Calculated properties

Crystal & Symmetry & Method & Energy of formation [eV per atom] \\
\hline
HfNCl & R-3m & r2SCAN+rVV10 & -2.2 \\
Cr$_{2}$BiLiO$_{8}$ & R3, no. 146 & r2SCAN+rVV10 & -1.8 \\